DFT results

InCu6Ag (P-6m2)
functional: PET-OMAD-S (machine-learned potential)
formation energy: 0.0 eV per atom

SnZnZr6 (Pm-3)
functional: r2SCAN+D3(BJ)+SOC
formation energy: -0.3 eV per atom

CoSbS4 (C2/m)
functional: rVV10
formation energy: -0.4 eV per atom

La3GdY4Bi4 (C2/m)
functional: SevenNet-0 (machine-learned potential)
formation energy: -0.7 eV per atom

Nb2Te (P4/nmm)
functional: rVV10
formation energy: -0.2 eV per atom

Zn2SnSeS3 (Cm)
functional: SCAN+rVV10
formation energy: -0.7 eV per atom

PtRu4Ti3 (Pmmm)
functional: HSE06
remark: doubtful: it includes the strain energy of another functional's geometry
formation energy: -0.7 eV per atom

ordered Mg0.25Cd0.75Te (Amm2)
functional: r2SCAN+SOC
formation energy: -0.7 eV per atom

ordered InAs0.8Sb0.2 (R3m)
functional: r2SCAN
formation energy: -0.3 eV per atom

Zn3AsBr3 (Pm)
functional: PBEsol
formation energy: -0.7 eV per atom

CaZn4Si3 (P4/mmm)
functional: optB88-vdW
formation energy: -0.2 eV per atom

PtSc2O2 (I4/mmm)
functional: HSE06
remark: doubtful: it includes the strain energy of another functional's geometry
formation energy: -2.7 eV per atom

Sc2CdO (R3m)
functional: LDA
remark: doubtful: it includes the strain energy of another functional's geometry
formation energy: -1.8 eV per atom

GeHfO3 (P2_1/m)
functional: MS2
remark: doubtful: it includes the strain energy of another functional's geometry
formation energy: -2.7 eV per atom

AgBSe2 (I-42d)
functional: HSE06
formation energy: -0.2 eV per atom

Ta2TiMoP4 (Pmm2)
functional: PBEsol
formation energy: -1.0 eV per atom

Au4Pd6YCa (Immm)
functional: r2SCAN+SOC
formation energy: -0.5 eV per atom

potassium fluoroselenite (P2_1/m)
functional: PBEsol
formation energy: -1.6 eV per atom

GaPdSr (P-6m2)
functional: vdW-DF3-opt1
remark: doubtful: it includes the strain energy of another functional's geometry
formation energy: -0.7 eV per atom

Be2Cd3STe4 (Imm2)
functional: PBEsol
formation energy: -0.4 eV per atom

AgTi2Zr (P4/mmm)
functional: MS-B86bl
formation energy: 0.0 eV per atom

Pt6GaSb (Fm-3m)
functional: r2SCAN
formation energy: -0.3 eV per atom

Zn4Mg2S3Te3 (P3m1)
functional: PBEsol
formation energy: -0.7 eV per atom

CaLaAuCu (Amm2)
functional: PBEsol
formation energy: -0.4 eV per atom